Calculated properties

Within r²SCAN+rVV10, the reaction Mg-O + NH3 → Mg-NH2 + H-O of one molecule with one Mg-O bond in CaMgSi2O6 glass (at one 1.97 Å bond picked for a low product, with the attacked Mg bonded to 4 O, and the leaving O to 1 Si and 2 Mg at angles of 112° and 125° to the bond, in the product) (remark: a learned potential made the glass; other bonds change too; the attacked bond doesn't fully break) is found to have a Bader charge on Mg at the site of attack of 1.69 e, a q_Bader(leaving O) of -1.52 e, a Bader charge on the N atom of the molecule of -1.60 e and a net atomic charge of the transferred H from Bader analysis of 0.66 e.